Calculated properties

r2SCAN+rVV10 predicts that Br$_{2}$Mn$_{4}$Se$_{3}$ (P-3m1, No. 164) has a mean atomic volume of 24.1 Å³/atom.
HSE06 hybrid DFT gives Ag12Cd5AlSn5MoTe12Se12 (C2) a calculated energy gap of 0.59 eV.
r2SCAN+rVV10 gives GePbSn$_{6}$Te$_{8}$ (Fm-3m, No. 225) a heat of formation of -0.27 eV per atom.
r2SCAN+rVV10 predicts that kesterite Ag$_{2}$S$_{4}$SiZn has a modulus of elasticity in shear of 16 GPa and a Young's modulus (Y) of 45 GPa.